First-principles data

1. HfZrCoSi2 (C2/m): r2SCAN meta-GGA shear modulus μ 109 GPa, Young's modulus 268 GPa, Poisson's ratio σ 0.23, mass density 8.13 g/cm³, bulk modulus under hydrostatic loading 167 GPa, elastic anisotropy index Aᵁ 0.16